When BaTeF (space group C2/m) (at 300 K) is calculated with r2SCAN+rVV10, the cubic anharmonicity of the forces at classical thermal amplitudes as a percentage of the harmonic term is 23, the % of heat-carrying phonon scattering from 4ph processes is 10 and the Wigner coherence term as a percentage of total κL is 6.
When AcSI (space group R-3m) (at 600 K) is calculated with r2SCAN+rVV10, the cubic anharmonicity of the forces at classical thermal amplitudes as a percentage of the harmonic term is 27, the % of heat-carrying phonon scattering from 4ph processes is 16 and the Wigner coherence term as a percentage of total κL is 5.
We ran r2SCAN+rVV10 on BaSrGaGeN (space group P2₁/m) (at a temperature of 300 K) and found that its cubic anharmonicity of the forces at classical thermal amplitudes as a percentage of the harmonic term is 20, its % of heat-carrying phonon scattering from 4ph processes is 6 and its Wigner coherence term as a percentage of total κL is 4.
When WPt₂ (space group Immm) (at a temperature of 300 K) is calculated with DFT-r2SCAN, the cubic anharmonicity of the forces at classical thermal amplitudes as a percentage of the harmonic term is 14, the % of heat-carrying phonon scattering from 4ph processes is 17 and the Wigner coherence term as a percentage of total κL is 0.00.
We ran DFT-r2SCAN on AgScP₂O₇ (space group C2) (at a temperature of 600 K) and found that its cubic anharmonicity of the forces at classical thermal amplitudes as a percentage of the harmonic term is 19, its % of heat-carrying phonon scattering from 4ph processes is 30 and its Wigner coherence term as a percentage of total κL is 37.
When Sr₆BiAl(BO₃)₆ (space group R3̄) (at a temperature of 600 K) is calculated with DFT-r2SCAN, the cubic anharmonicity of the forces at classical thermal amplitudes as a percentage of the harmonic term is 19, the % of heat-carrying phonon scattering from 4ph processes is 20 and the Wigner coherence term as a percentage of total κL is 53.
We ran DFT-r2SCAN on bixbyite thulium oxide (at a temperature of 600 K) and found that its cubic anharmonicity of the forces at classical thermal amplitudes as a percentage of the harmonic term is 20, its % of heat-carrying phonon scattering from 4ph processes is 5 and its Wigner coherence term as a percentage of total κL is 13.
We ran DFT-r2SCAN on SbO₂F (space group C2/c) (at a temperature of 600 K) and found that its cubic anharmonicity of the forces at classical thermal amplitudes as a percentage of the harmonic term is 21, its % of heat-carrying phonon scattering from 4ph processes is 9 and its Wigner coherence term as a percentage of total κL is 5.